First-principles data

- FeAl₂ in Fd-3m, neutral Al_Fe defect, 24-atom supercell, Al-rich conditions: SCAN+rVV10 (remark: doubtful: it includes the strain energy of another functional's geometry) energy of formation 0.0 eV
- Pd₂Ni₅ in R-3m, Co_Ni defect (site 1 of 3), 20% Co doping: PBEsol N(E) within ~0.4 eV of E_F 1.352 states/eV per atom, spin polarization around the Fermi energy -63.34 %, cell spin magnetic moment 4.938 μ_B, largest local spin magnetic moment μ_spin 1.859 μ_B
- pyrochlore Gd₂Sn₂O₇, Ge_Sn defect, 1 out of 8: PBEsol cell spin magnetic moment 56 μ_B, largest local spin magnetic moment μ_spin 6.857 μ_B
- Ta₂AgF₁₂ in P-1, 2D sheet, 2L: r2SCAN+D3(BJ) average nearest-neighbor distance 1.919 Å, height difference Δz between the highest and lowest atoms 16.37 Å, avg. interlayer spacing 8.602 Å
- BaAu₂SnS₄ in I222: HSE06 calculated minimum vertical band gap 2.279 eV
- CsAuZnTe₂ in Cmme: PBEsol formation energy per atom -0.5 eV per atom
- CuInSn (11-20) surface in R-3m, film 6.7 angstroms in thickness: vdW-DF-cx work function φ 4.1 eV
- Ag₂Cu in P-3m1, Cd_Ag defect (site 1 of 3), 1 out of 24: PBEsol N(E) within ~0.4 eV of E_F 0.276 states/eV per atom
- perovskite YScO₃, Nb_Y defect, 12.5% Nb doping: PBEsol+DMFT maximum dynamically screened moment of a d shell in the paramagnetic state 1.759 μ_B, largest instantaneous d-shell moment m_inst 2.041 μ_B
- Rb₂MnF₅ in P4/mmm, Co_Mn defect, 1 out of 4: BEEF-vdW (remark: doubtful: it includes the strain energy of another functional's geometry) energy of substitution 2.8 eV
- CaCu6As2 in P4/mmm, neutral As-on-Cu antisite (12-fold site), 36-atom cell: HSE06 N(E) within ~0.4 eV of E_F 0.212 states/eV per atom
- LiNbIrAl in F-43m, (110) surface, 8.6 Å film: vdW-DF-C09 (remark: doubtful: it includes the strain energy of another functional's geometry) γ_surf 2.6 J m⁻²
- Bi₂InSb₃Te₉ in P3m1, Pb_Bi defect (site 1 of 2), 1 out of 6: rVV10 energy of substitution 0.1 eV
- MnCr₂TeO₈ (100) surface in Cmmm, film 9.5 angstroms in thickness: HLE17 (remark: not the ground state; doubtful: the run may have ended in a false, metastable or unconverged electronic or spin state) N(E) within ~0.2 eV of E_F 0.255 states/eV per atom, spin polarization around the Fermi energy 100 %, largest local spin magnetic moment μ_spin 3.123 μ_B
- Na₃HClF in C2/m: r2SCAN (remark: doubtful: the cell and its end members may not have kept one structure) ΔH_mix relative to Na₃HF₂ (P-3m1) and Na₃HCl₂ (P-3m1) 58.44 meV/atom
- Co₅NiGa₆, (010) slab, parent-cubic {110} orientation, thickness of about 12 Å, with replacement of the outermost cobalt by rhodium: PBEsol average nearest-neighbor distance 2.456 Å, height difference Δz between the highest and lowest atoms 10.86 Å, distance from a substituted site to the nearest host atom in the film 2.469 Å